Simulation summary

palladium bromide (PdBr) (R-3m, No. 166) | HSE06 hybrid DFT | computed energy gap: 0.00 eV
ZrIBr2 (Ama2, No. 40) | r2SCAN+rVV10 | modulus of the Zr atomic spin moment with SO coupling: 0.18 μB
Ta-Ru-Be compound TaRu2Be (Fm-3m, No. 225) | r2SCAN meta-GGA | DOS at EF: 0.76 per eV per atom
Zn-Ga compound Zn2Ga (Fd-3m, No. 227) | r2SCAN meta-GGA | E_form: 0.14 eV per atom
Nb-Ni-Cu compound NbNi6Cu (P-6m2, No. 187) | r2SCAN meta-GGA | σ_abs/V for a small spherical nanoparticle in water at λ = 400–700 nm: 10 μm²/μm³ | σ_abs/V for a small spherical nanoparticle in water at λ = 700–1350 nm: 3.5 μm²/μm³
sodium rhodium selenide (NaRhSe2) (P-3m1, No. 164) | r2SCAN meta-GGA | ΔE(VB1–VB2): 0.18 eV
Ta-Rh-Pd compound Ta6Rh5Pd (Immm, No. 71) | r2SCAN meta-GGA | interband contribution to ε2 at 0.5 eV: 52 | interband contribution to ε2 at 0.75 eV: 30 | interband contribution to ε2 at 1 eV: 25 | interband contribution to ε2 at 1.25 eV: 22 | interband contribution to ε2 at 1.5 eV: 20 | interband contribution to ε2 at 2 eV: 29
cesium magnesium vanadium chloride (Cs2MgVCl6) (P-3m1, No. 164) | r2SCAN+U+rVV10 | electron band mass: 8.50 m₀
rubidium sodium manganese bromide (Rb3NaMn2Br8) (P-3m1, No. 164) | r2SCAN+U+rVV10 | net magnetic moment μ: 0.00 Bohr magnetons per atom
Rb-Ga compound Rb2Ga3 (I4/mmm, No. 139) | r2SCAN shifted to the HSE06 gap | computed blueshift of the absorption onset from the bandgap: 0.36 eV | photon energy at which the direct absorption coefficient reaches 10 μm⁻¹: 1.25 eV | direct optical absorption coefficient α at λ = 589 nm: 59 per μm | photovoltaic efficiency limit of a 0.5 μm film from direct optical transitions: 11.6 %
orthoferrite YFeO3 | GW (G0W0@r2SCAN) | computed energy gap: 2.93 eV [measured: band gap 2.6 eV (n-type electrode)]
BaPt2CuGa4 (R-3m) | r2SCAN meta-GGA | DOS at EF: 0.40 per eV per atom